Computed values

Compound	Symmetry	Case	Theory	Average outward breathing displacement of the defect's nearest neighbours [angstrom]	Greatest distance moved by any host atom [angstrom]
Sb2Se2Te	R3m	neutral antisite Sb on the Se sublattice (SbSe) (3-fold site), 35-atom cell	PBE+D3(BJ)	-0.040	0.080
NbTiGe4	F222	neutral Ge monovacancy (VGe) (14-fold site), 36-atom cell	DFT (r2SCAN)	-0.059	0.261
Al3LuO6	R3	neutral Al monovacancy (VAl) (site 2 of 3), 40-atom cell	DFT (r2SCAN)	0.200	0.303
Hf2MgN3I	P4/mmm	neutral N monovacancy (VN) (6-fold site), 28-atom cell	DFT (r2SCAN)	0.085	0.237
Al2GaInO6	Cm	neutral Al monovacancy (VAl) (6-fold site), 30-atom cell	DFT-PBE	0.322	0.468
α-Bi2SeO5	Aem2	neutral Bi monovacancy (VBi) (site 2 of 3), 32-atom cell	r²SCAN+D3(BJ)	0.044	0.846
alpha-AgGaO2	R-3m	neutral Ga-on-Ag antisite, 28-atom cell	DFT-PBEsol	0.043	0.043
ordered AlP0.5As0.5	P-4m2	neutral antisite P on the As sublattice (PAs), 32-atom cell	DFT-PBE	-0.065	0.065